DFT results

1. interstitial hydrogen close to the interface of o-Hf₀.₅Zr₀.₅O₂(100) with amorphous SiO₂, 4.1 Å into the orthorhombic Hf0.5Zr0.5O2 from interface 1, bonded to 1 O at charge +1, bonded to 1 Hf + 1 Zr at charge -1: r²SCAN (remark: one site in one model; the same calculation in HSE06 missed its lab check) E(+1/-1) − E_v, orthorhombic Hf₀.₅Zr₀.₅O₂ 3.07 eV